With SevenNet-l3i5 (machine-learned potential), we obtain for BaLiCu2 (space group R3m) (remark: without LO-TO splitting) a highest optical phonon frequency at Γ of 364 cm⁻¹.
With hybrid DFT (HSE06), we obtain for VPt5 (space group Cmmm, orthorhombic) (remark: without LO-TO splitting) a highest optical phonon frequency at Γ of 235 cm⁻¹.